{"formula": "WNi₃Cu₂", "sg": "P4/mmm", "xc": "hybrid DFT (HSE06)", "calculated electronic band gap [eV]": 0.00}